DFT results

Calculations on the reaction C2H6ClSi* + H2 → C2H7ClSi + H* at a full inhibitor layer of dichlorodimethylsilane (bound by SiMe2Cl2 + H* → SiC2H6Cl* + HCl; 2.8 per nm²) on a-SiO₂ (4.1 OH/nm²) (A = 1.45 nm² per cell) with r2SCAN+rVV10 (remark: one patch of a glass that a learned potential made; the slab has a lower form) yield a Bader charge of the reacting O atom at the transition state of -1.55 e and a Bader charge of the reacting Si atom at the transition state of 2.97 e.